Calculated properties

formula	symmetry	case	functional	result
Al1 Mo2 Nb2 W1	Cm, #8	-	PET-MAD-S 1.6 (machine-learned potential)	Voigt–Reuss–Hill shear modulus 66.31 GPa; modulus of elasticity (Hill average) 176.6 GPa; highest zone-center phonon frequency of the computed cell 326.0 1/cm; mixing enthalpy with respect to Cmmm AlNb2Mo3 and Cmmm AlNb2W3 8.891 meV atom⁻¹; Hill-averaged Poisson ratio 0.332; polycrystalline longitudinal elastic wave velocity v_l 5.131 km/s
ordered In0.75Ga0.25As	P-4m2, #115	ε_biax = +1.5% in the (110) plane, all other strains zero	PET-OMAD-S (machine-learned potential)	frequency of the lowest Γ-point optical mode (negative values denote imaginary frequencies) 47.03 1/cm